| Crystal | Space group | System | Functional | out-of-plane strain ε$_{⊥}$ for the (0001) orientation [%] |
|---|---|---|---|---|
| H4MnAs3NS6 | R3 | +1.5% biaxial strain in the (0001) plane | HSE | -0.867 |
| AgSn$_{2}$Sb | R$\bar{3}$m, #166 | -1% biaxial strain in the (0001) plane | r²SCAN | 1.488 |
| Hf$_{2}$NbSe$_{2}$Te$_{4}$ | P3m1, #156 | +4.5% biaxial strain in the (0001) plane | r2SCAN+D3(BJ) | -2.384 |
| MgHg$_{3}$S$_{2}$Se$_{2}$ | R3m, #160 | +1% biaxial strain in the (0001) plane | r²SCAN | -0.906 |